Simulation summary

the study of a defect (r2SCAN+rVV10, against HSE06's band edges, with one trapped carrier's self-interaction removed) run on orthorhombic CdBe3Te4 in No. 31, antimony atom occupying a tellurium lattice site (Sb_Te) finished: E_f(defect) at EF = (EV + EC)/2 for the most favorable chemical potentials = 0.25 eV
HSE06 hybrid DFT run on tetragonal CuGaGeTe4 in No. 82 finished: calculated band gap = 0.8 eV
HSE06+D3 run on Ga2SeS in R3m finished: calculated Eg (direct) = 2.19 eV, calculated band gap with SOC = 1.89 eV, density = 4.67 g/cm³, signed distance to the hull of all other phases (positive above) = 11 meV per atom
r2SCAN+rVV10 run on tetragonal Na5Fe4(AsO4)5(SeO4) in No. 120 finished: bulk modulus B0 = 101 GPa